According to PBEsol+D3(BJ), LiGaSe2 [No. 160] (Pm order with 50% unlike pairs) (remark: doubtful: it includes the strain energy of another functional's geometry) has a ΔE vs. R3m order of 0.086 meV/atom. According to HSEsol, Y3Sc4N7 [No. 166] (R-3m order with 29% unlike pairs) (remark: doubtful: it includes the strain energy of another functional's geometry) has a ΔE vs. R3m order of -0.135 meV/atom.